Simulation summary

[scalar-relativistic ωB97M-V] O + Ba system (two neutral atoms in free space), lowest electronic state found, head-on collision, vs. center-of-mass energy (remark: not checked against measurements): minimum interatomic separation R_min in a collision at 1 eV = 1.432 Å, minimum interatomic separation R_min in a collision at 3 eV = 1.388 Å, minimum interatomic separation R_min in a collision at 10 eV = 1.284 Å, minimum interatomic separation R_min in a collision at 30 eV = 1.133 Å, minimum interatomic separation R_min in a collision at 100 eV = 0.925 Å, minimum interatomic separation R_min in a collision at 300 eV = 0.703 Å
[CCSD(T)//ωB97X-D3(BJ)] the gas-phase dissociative ionization e⁻ + Ir(O)H → IrH⁺ + O + 2 e⁻ (remark: not checked against measurements; a large triples correction): minimum energy thermochemically required for the reaction at 0 K = 13.44 eV
[r²SCAN+rVV10] polar o-phase (Pca21) Hf0.5Zr0.5O2 (101) film with 10 layers of metal ions and vacuum on both sides, polar axis along c, alternating Hf and Zr planes, clean surfaces (remark: not checked against measurements; includes the effect of the field from its faces' net charge): slab energy in excess of the bulk crystal divided by the total area of both surfaces = 2.268 J/m2, energy difference E − E_m (m: bulk monoclinic P21/c phase) = 559.6 meV per cation
[HSE06 hybrid DFT] monoclinic HfO2, As_{Hf} defect, N↑ − N↓ equivalent to 0 μB at q = -3 and 1 μB at q = -4 (remark: one charge is never the lowest (negative U); the same atoms are lower as another defect; a lower electronic state was found; it has rearranged away from the named sites; such energies were too low in their lab check): E_abs for electron photoemission to the conduction band from q = -4 (vertical) = 3.00 eV